crystal & symmetry & case & method & density of states within about 0.2 eV of the Fermi level [states/eV per atom] \\
\hline
(10-10) Hf$_{2}$V$_{3}$Fe surface & P6$_{3}$/mmc, hexagonal & 8.9 Å film & HSEsol & 0.698 \\
MgNiP & P4/nmm & (100) surface, 7.5 Å film & LDA & 0.582 \\
Sr$_{2}$Rh & - & slab cut parallel to the (111) plane, about 8 Å thick & PBEsol & 1.037 \\
Pd5Ag4Zn & P4/mmm & (110) surface, 4.0 Å film & rev-vdW-DF2 & 0.626 \\